AlN, Be-C pair (Be_Al–C_N), charge 0, atom: Al with 3 N at 1.87 to 1.92 Å and 1 C at 1.93 Å, 1.9 Å from the defect; PBEsol ΔSCF on r²SCAN geometries (remark: such values missed their lab check, which had only other elements); EB(Al 2p) − EB(Al 2p, perfect crystal): -0.50 eV